Calculated properties

RPBE predicts that the (001) facet of MoZrN (P4/nmm) has a CO adsorption energy (RPBE) of -0.52 eV.
RPBE gives the (011) surface of MnP-type IrSi (Pnma) a CO adsorption energy (RPBE) of -1.08 eV.
RPBE gives the (131) facet of Ti6N5 (C2/m) a CO adsorption energy (RPBE) of -2.00 eV.
RPBE predicts that the (010) facet of SnCs2As2 (Ibam) (remark: relaxed again to an a axis 6% longer than its try's) has a CO adsorption energy (RPBE) of -0.12 eV.
RPBE predicts that the (0001) facet of Mn6ScGe6 (P6/mmm) has a CO adsorption energy (RPBE) of -1.27 eV, a COOH adsorption energy (RPBE) of -0.31 eV and a RPBE adsorption energy difference (CO minus COOH) of -0.97 eV.
RPBE gives the (410) surface of MgCuAs (Pnma) a CO adsorption energy (RPBE) of -0.36 eV.
RPBE gives the (0001) surface of PtB (R-3m) (slab: large) a CO adsorption energy (RPBE) of -1.64 eV.
RPBE gives the (123) facet of Au6Cu5 (Immm) a CO adsorption energy (RPBE) of -0.52 eV, a COOH adsorption energy (RPBE) of 0.09 eV and a RPBE adsorption energy difference (CO minus COOH) of -0.61 eV.
RPBE gives the (011) facet of PdTm2As (P2_1/m) a CO adsorption energy (RPBE) of -1.17 eV.
RPBE gives the (100) facet of RhLaGe3 (I4mm) a CO adsorption energy (RPBE) of -1.313 eV.
RPBE gives the (010) facet of beta-molybdenum monoboride a CO adsorption energy (RPBE) of -1.40 eV.
RPBE predicts that the (10-11) facet of VFeTe2 (P-3m1) (slab: large) (remark: relaxed again to a c axis 8% shorter than its try's) has a CO adsorption energy (RPBE) of -0.917 eV.
RPBE gives the (001) facet of Pd3Se4 (C2/m) a CO adsorption energy (RPBE) of -0.01 eV, a COOH adsorption energy (RPBE) of 0.10 eV and a RPBE adsorption energy difference (CO minus COOH) of -0.12 eV.
RPBE gives the (021) surface of ZrGe2 (Cmcm) a CO adsorption energy (RPBE) of -0.793 eV.
RPBE gives the (111) facet of BiSn4In (C2/m) a CO adsorption energy (RPBE) of 0.02 eV.
RPBE gives the (101) facet of Rh3LaSi2 (Imma) a CO adsorption energy (RPBE) of -1.655 eV.
RPBE gives the (0001) surface of Hf3Pd3Al2 (P63/mcm) a CO adsorption energy (RPBE) of -1.84 eV.
RPBE predicts that the (010) facet of Au5Pd6Nb (Cmmm) has a CO adsorption energy (RPBE) of -0.70 eV, a COOH adsorption energy (RPBE) of 0.02 eV and a RPBE adsorption energy difference (CO minus COOH) of -0.72 eV.
RPBE gives the (130) facet of ZnZr3N (Cmcm) a CO adsorption energy (RPBE) of -2.385 eV.
RPBE predicts that Pd5Tb2Ge2 (C2/m) (slab: large) has a CO adsorption energy (RPBE) of -1.12 eV.